DFT results

trigonal V₃WAl₂C₂ in P3m1; HSE06 hybrid DFT; calculated band gap: 0.0 eV
BaCaZnIn in F-43m; PET-OMat-S (machine-learned potential); lowest optical phonon at the zone centre (negative if imaginary): 55.20 cm⁻¹
Ti2Si3C5 in P3m1; PET-MAD-S 1.6 (machine-learned potential); bulk modulus: 187 GPa
rhombohedral RbK₄AuAs₂ in R3̄m; vdW-DF-cx; volume: 32 Å³/atom
tetragonal Ba₂SrNa in P4mm; r2SCAN+SOC; volume: 58 Å³/atom
Ni4LiCu in P2/m; HISS (remark: doubtful); energy of mixing from Ni2Cu and Ni2Li in the P-3m1 structure: -110.3 meV/atom
monoclinic NaAlSe₂O₈ in C2/m; r2SCAN+D3(BJ) (remark: doubtful: it includes the strain energy of another functional's geometry); formation energy: -1.5 eV/atom
Hf2CrIn in P4/mmm, +0.8% uniaxial strain along [100]; PET-OMat-S (machine-learned potential); volume: 19 Å³/atom
Y2Ag in I4/mcm; r2SCAN+SOC; density of states within about 0.2 eV of the Fermi level: 1.733 states/eV per atom
rhombohedral KLa₂FeO₆ in R3̄; DFT (PBEsol); lattice constant a: 6.017 Å; lattice constant c: 13.33 Å; density: 5.587 g/cm³; mean distance to the nearest neighbour: 2.023 Å
orthorhombic WPt in Pmma; optB88-vdW; density of states within about 0.2 eV of the Fermi level: 0.677 states/eV per atom; mean Fermi velocity: 3.918 10⁵ m/s
trigonal RbCsPdC₂ in P3m1; HSE06 hybrid DFT; formation energy: 0.0 eV/atom
trigonal NaIrS₂ in P3̄m1; DFT-LDA (remark: doubtful: it includes the strain energy of another functional's geometry); formation energy: -0.8 eV/atom
rhombohedral Hf₂VMo₂ in R3̄m; r2SCAN+SOC; density of states within about 0.2 eV of the Fermi level: 1.011 states/eV per atom
orthorhombic Al₂PSb in Pmc2₁, -0.5% biaxial strain parallel to (001); r2SCAN meta-GGA; lowest optical phonon at the zone centre (negative if imaginary): 57.76 cm⁻¹; mean lattice thermal conductivity at 300 K: 32.97 W/(m K); mean lattice thermal conductivity at 300 K with a single isotope of each element: 33.51 W/(m K)
tetragonal NaRbS in P4₂/mmc; DFT (PBEsol) (remark: doubtful: the cell is unstable against strain in DFT); elastic constant C11: 32.22 GPa; elastic constant C12: 20.37 GPa; elastic constant C13: 12.57 GPa; elastic constant C33: 36.51 GPa; elastic constant C44: -7.24 GPa